Computed values

Formula & Space group & System & Theory & Remark & Surface energy [J/m2] \\
\hline
WMo & #65 & (010)-oriented surface, 8.9 Å thick layer & EAM (force field) & - & 2.38 \\
MnP-type NiSi & #62 & (001)-oriented surface, 5.5 Å thick layer & DFT-LDA & - & 2.15 \\
sphalerite-type CdSe & - & (110)-oriented surface, 4.4 Å thick layer & PET-OMat-S+D3(BJ) (machine-learned potential) & - & 0.39 \\
ZrGeSi & #43 & (010)-oriented surface, 11.4 Å thick layer & DFT (PBEsol) & doubtful: it includes the strain energy of another functional's geometry & 1.80 \\
PtPd$_{3}$Ni$_{2}$Si$_{3}$ & #38 & (010)-oriented surface, 10.6 Å thick layer & DFT (PBEsol) & - & 2.14 \\
GaAlBAs$_{3}$ & #156 & (11-20)-oriented surface, 5.8 Å thick layer & DFT (PBE) & - & 0.44 \\
Cu3In2AlO6 & C2/m & (100) surface, 14.3 Å film & MACE-MPA-0+D3(BJ) (machine-learned potential) & - & 1.92 \\
TaWN$_{2}$ & #44 & (100)-oriented surface, 5.8 Å thick layer & DFT (PBEsol) & doubtful: it includes the strain energy of another functional's geometry & 2.69 \\
CoMnN$_{2}$ & #160 & (11-20)-oriented surface, 7.4 Å thick layer & SevenNet-l3i5 (machine-learned potential) & - & 1.09 \\
VTaC$_{2}$ & #166 & (10-10)-oriented surface, 5.3 Å thick layer & DFT (PBEsol) & doubtful: it includes the strain energy of another functional's geometry & 3.59 \\
GeSc$_{2}$SeTe$_{3}$ & #44 & (010)-oriented surface, 11.6 Å thick layer & DFT (PBEsol) & - & 0.32 \\
Ag$_{3}$In & #164 & (10-10)-oriented surface, 10.4 Å thick layer & PET-OMat-S (machine-learned potential) & - & 0.41 \\
AgIn & #156 & (11-20)-oriented surface, 4.9 Å thick layer & DFT (PBE) & - & 0.49 \\
FeB-type TiSi & Pnma & (100) surface, 9.8 Å film & DFT-LDA & doubtful: it includes the strain energy of another functional's geometry & 2.62 \\
zinc-blende ScN & F-43m & (110) surface, 6.8 Å film & DFT (PBEsol) & - & 1.67 \\
CoNiB & #46 & (010)-oriented surface, 7.4 Å thick layer & DFT (PBEsol) & - & 3.26 \\
L12 FeNi3 & Pm-3m & (111) surface, 8.1 Å film & EAM (force field) & - & 1.74 \\
CuPt-ordered In$_{2}$AsSb & #160 & (11-20)-oriented surface, 4.5 Å thick layer & SevenNet-l3i5 (machine-learned potential) & - & 0.29 \\
beta1-NiZn & - & (110)-oriented surface, 9.6 Å thick layer & DFT (PBE) & - & 1.60 \\
Fe$_{3}$Co$_{2}$Ni & #123 & (110)-oriented surface, 8.1 Å thick layer & MEAM (force field) & - & 2.19 \\
beta-Ga$_{2}$O$_{3}$ & #12 & (100)-oriented surface, 6.1 Å thick layer & PW91 & doubtful: it includes the strain energy of another functional's geometry & 0.44 \\
AlBN$_{2}$ & #156 & (11-20)-oriented surface, 5.7 Å thick layer & TPSS & doubtful: it includes the strain energy of another functional's geometry & 0.69 \\
W$_{6}$C$_{5}$ & #12 & (110)-oriented surface, 8.7 Å thick layer & DFT (r2SCAN) & - & 2.20 \\
O'3-NaNiO$_{2}$ & - & (100)-oriented surface, 7.5 Å thick layer & DFT (PBEsol) & - & 0.98 \\